[HSE] alpha-As2Se3, interstitial silver (Ag_i): distance from the Ag atom to its nearest neighbour, Se (charge +1) = 2.71 Å, distance from the Ag atom to its nearest neighbour, As (charge -1) = 2.52 Å